DFT results

Compound  Functional  E$_{form}$ [eV/atom]
NaCl-type ScO  DFT-PBE  -2.88
orthorhombic AgInS$_{2}$  r2SCAN+rVV10  -0.55